Computed values

LiFeP in P4/nmm / DFT-r2SCAN / shear modulus 44 GPa / Young's modulus 103 GPa
WVCsO6 in Imma, #74 / DFT-r2SCAN / shear modulus 101 GPa / Young's modulus 245 GPa
Zn3Cu4 in R-3m, #166 / DFT-r2SCAN / shear modulus 36 GPa / Young's modulus 101 GPa
Cs2ZnOsC6N6 in Fm-3m, #225 / r2SCAN+rVV10 / shear modulus 10 GPa / Young's modulus 29 GPa
GaVRu2 in Fm-3m, #225 / DFT-PBE / shear modulus 113 GPa / Young's modulus 293 GPa
KSmS2 in R-3m / r2SCAN+rVV10 / shear modulus 30 GPa / Young's modulus 75 GPa
CoNiSi in Pnma / DFT-r2SCAN / shear modulus 91.7 GPa / Young's modulus 240 GPa
MgB4 in Pnma / r2SCAN+rVV10 / shear modulus 119 GPa / Young's modulus 289 GPa
L12 Pt3Y in Pm-3m, #221 / DFT-PBE / shear modulus 71 GPa / Young's modulus 188 GPa
A15 IrCr3 / DFT-PBE / shear modulus 106 GPa / Young's modulus 274 GPa
Ir2Ni4MoW in P4/mmm, #123 / DFT-r2SCAN / shear modulus 116 GPa / Young's modulus 308 GPa
NiLaC2 in Cmcm, #63 / DFT-r2SCAN / shear modulus 83 GPa / Young's modulus 209 GPa
FeSeS in P213, #198 / DFT-r2SCAN / shear modulus 123 GPa / Young's modulus 285 GPa
TlSn2SbO8 in Immm / r2SCAN+rVV10 / shear modulus 62 GPa / Young's modulus 168 GPa
Ti5MoSb2 in I4/mcm / DFT-r2SCAN / shear modulus 40 GPa / Young's modulus 108 GPa
V2TlCs3O6F2 in P-3m1, #164 / r2SCAN+rVV10 / shear modulus 10 GPa / Young's modulus 28 GPa